{"compound": "P21/m HfSe3(001) on R-3 MnTiO3(10-14)", "method": "r²SCAN+rVV10 with HSE06 band edges", "VBM of the film relative to the substrate [eV]": 0.319, "CBM of the film relative to the substrate [eV]": -2.21}
{"compound": "cubic strontium titanate (100)/tetragonal Si3Ge (110) [diamond structure (100)], fit 2", "method": "r²SCAN+rVV10 with HSE06 band edges", "VBM of the film relative to the substrate [eV]": -2.74, "CBM of the film relative to the substrate [eV]": -0.234}
{"compound": "R-3m MgCN2(11-20) on Cm B4C(010)", "method": "r²SCAN+rVV10 with HSE06 band edges", "VBM of the film relative to the substrate [eV]": -0.877, "CBM of the film relative to the substrate [eV]": 0.366}
{"compound": "orthorhombic potassium cuprate(III) (010)/cubic strontium sulfide (100)", "method": "r²SCAN+rVV10 with HSE06 band edges", "VBM of the film relative to the substrate [eV]": -0.445, "CBM of the film relative to the substrate [eV]": -0.919}
{"compound": "tetragonal copper gallium sulfide (103)/orthorhombic aluminum tetraoxycarbide (110)", "method": "r²SCAN+rVV10 with HSE06 band edges", "VBM of the film relative to the substrate [eV]": 1.51, "CBM of the film relative to the substrate [eV]": -1.52}
{"compound": "tin selenide (010) (Cmcm)/hexagonal sodium phosphide (0001)", "method": "r²SCAN+rVV10 with HSE06 band edges", "VBM of the film relative to the substrate [eV]": 0.285, "CBM of the film relative to the substrate [eV]": -0.383}
{"compound": "γ-Sr2GeSe4 (010)/Ruddlesden-Popper Ba2ZrS4 (001)", "method": "r²SCAN+rVV10 with HSE06 band edges", "VBM of the film relative to the substrate [eV]": -0.104, "CBM of the film relative to the substrate [eV]": 1.17}
{"compound": "P2/c ZnWO4(010) on Aea2 Si2CN4(100)", "method": "r²SCAN+rVV10 with HSE06 band edges", "VBM of the film relative to the substrate [eV]": -1.53, "CBM of the film relative to the substrate [eV]": -2.95}